First-principles data

Q: What does PET-OMat-S (machine-learned potential) give for Rh2Ni3 (Immm)?
A: The shear modulus (Hill average) is 92.97 GPa, the Young's modulus (Hill average) is 240.9 GPa, the Poisson's ratio (Hill average) is 0.296, the longitudinal speed of sound in a polycrystal is 5.554 km/s, the transverse speed of sound in a polycrystal is 2.992 km/s and the elastic Debye temperature is 431.8 K.

Task: estimate the PET-OMat-S (machine-learned potential) result for C40 TaGe2.
Answer: shear modulus (Hill average) 90.60 GPa, Young's modulus (Hill average) 226.6 GPa, elastic constant C11 249.7 GPa, elastic constant C12 68.35 GPa, elastic constant C13 105.0 GPa and elastic constant C33 334.1 GPa

Task: estimate the MACE-MPA-0 (machine-learned potential) result for HfZr7C4O (R3m).
Answer: shear modulus (Hill average) 80.14 GPa, Young's modulus (Hill average) 204.4 GPa, elastic constant C11 282.9 GPa, elastic constant C12 99.72 GPa, elastic constant C13 83.15 GPa and elastic constant C33 267.9 GPa

Task: estimate the r2SCAN meta-GGA result for Ba4SbTe2I (I4/mmm).
Answer: shear modulus (Hill average) 15.99 GPa, Young's modulus (Hill average) 40.16 GPa, elastic constant C11 69.42 GPa, elastic constant C12 8.29 GPa and elastic constant C13 8.57 GPa

Q: What does SevenNet-0 (machine-learned potential) give for Pd4FeNi4 (I4/mmm)?
A: The shear modulus (Hill average) is 43.36 GPa, the Young's modulus (Hill average) is 119.7 GPa, the elastic constant C11 is 250.7 GPa, the elastic constant C12 is 92.93 GPa, the elastic constant C13 is 152.0 GPa and the elastic constant C33 is 196.9 GPa.

Q: What does SevenNet-0 (machine-learned potential) give for Sr3Si2O7 (I4/mmm)?
A: The shear modulus (Hill average) is 85.61 GPa, the Young's modulus (Hill average) is 213.4 GPa, the highest zone-centre vibration of the computed cell is 734.2 cm⁻¹, the Poisson's ratio (Hill average) is 0.246, the longitudinal speed of sound in a polycrystal is 6.965 km/s and the transverse speed of sound in a polycrystal is 4.042 km/s.

Q: What does SevenNet-0+D3(BJ) (machine-learned potential) give for ScY6GaN8 (P3m1)?
A: The shear modulus (Hill average) is 42.31 GPa, the Young's modulus (Hill average) is 115.2 GPa, the elastic constant C11 is 175.9 GPa, the elastic constant C12 is 140.5 GPa, the elastic constant C13 is 89.12 GPa and the elastic constant C33 is 255.3 GPa.

Task: estimate the PET-OMat-S (machine-learned potential) result for BeCd4S5 (R3m).
Answer: shear modulus (Hill average) 14.06 GPa, Young's modulus (Hill average) 38.97 GPa, elastic constant C11 69.09 GPa, elastic constant C12 51.51 GPa, elastic constant C13 41.37 GPa and elastic constant C33 112.8 GPa